Calculated properties

At the GFN1-xTB (tight binding) level, CGe2 (P3m1) (at 4 GPa) shows a computed bandgap energy of 0.00 eV. At the HSEsol level, Ga6P5As (Cm) shows a computed minimum direct energy gap of 2.214 eV. At the DFT-r2SCAN level, HfSiO4 (hafnium silicate) (P2) (-1.5% uniaxial strain along [010]) shows an average electron effective mass of 0.60 m_e. At the DFT-PBE level, Al3Co4Si (R3) (-0.8% biaxial strain in the (0001) plane) shows a DOS within ~0.2 eV of E_F of 0.771 states/eV per atom, a spin polarisation in the vicinity of the Fermi level of 2.35 %, a largest local spin magnetic moment μ_spin of 0.436 μ_B, an E_strained − E_unstrained of 1.711 meV atom⁻¹ and a mean biaxial stress (tension positive) of -2.688 GPa.